compound & space group & case & functional & remark & result & experiment \\
\hline
Hg2AsBr & R3m & on the lattice of Hg2AsCl & RPBE & - & density of states within about 0.2 eV of the Fermi level 0.104 states/eV per atom & - \\
cubic aluminum phosphide & - & using the GaP cell parameters & DFT (LDA) & - & mean electronic relative permittivity 8.291; long-wavelength refractive index (mean over directions) 2.879; birefringence (extraordinary less ordinary index) 0.000 & unstrained AlP (zinc-blende, F-43m): electronic permittivity 7.5; unstrained AlP (zincblende, F-43m): refractive index 3 (298 K) \\
HfMoO5 & Cm & Cm order with 71% unlike pairs & WC & doubtful & electron effective mass 2.20 electron masses & - \\
barium selenide & #225 & using the BaS cell parameters & rSCAN & - & calculated smallest direct gap 2.323 eV & unstrained BaSe (NaCl type, Fm-3m): smallest direct gap 3.66 eV (single crystal, 2 K, direct gap at X point) \\
CrMnSi2 & #4 & uniaxially strained by +1% along [010] & SevenNet-l3i5 (machine-learned potential) & - & volume 12 Å³ per atom & - \\
NaZnCO3F & #187 & - & HSE06@PBE & - & calculated smallest direct gap 3.899 eV & - \\
BiCl3 & Pm-3m & -2% biaxial strain in the (001) plane & DFT-PBE & - & calculated smallest direct gap 1.009 eV & - \\
TaNb3S8 & P2/m & +1% biaxial strain in the (001) plane & PBE+D3(BJ) & - & lattice constant a 5.812 Å; lattice constant b 3.358 Å; lattice constant c 12.00 Å; density 5.149 g/cm³; mean distance to the nearest neighbour 2.470 Å; shortest distance from S to its first shell of neighbours 2.464 Å & - \\
Ba3Bi2O6 & #139 & using the Ba3In2O6 cell parameters & MACE-MPA-0 (machine-learned potential) & - & bulk modulus 103 GPa & - \\
B2AlP2As & P3m1 & -1.2% uniaxial strain along [0001] & DFT-PBE & - & lowest optical phonon at the zone centre (negative if imaginary) 100.1 cm⁻¹ & - \\
SnSi5C6 & Cm & -1.2% biaxial strain in the (001) plane & DFT (r2SCAN) & - & electron effective mass 0.37 electron masses & - \\
HfSn3O8 & #65 & - & DFT (r2SCAN) & - & volume 12 Å³ per atom & - \\
Ge7C & #12 & (001)-plane biaxial strain: +1.5% & GFN1-xTB (tight binding) & - & density of states within about 0.4 eV of the Fermi level 0.110 states/eV per atom; energy relative to the unstrained cell 4.287 meV/atom; mean in-plane stress, positive in tension 2.086 GPa & - \\
In5PS4Cl2 & #38 & - & LAK & - & formation energy -0.7 eV per atom & - \\
NiAs-type magnesium selenide & - & - & DFT-PBE & - & volume 21 Å³ per atom & - \\
In2GaAl2Sb5 & #8 & (001)-plane biaxial strain: -3% & DFT (r2SCAN) & - & calculated band gap 0.7 eV & - \\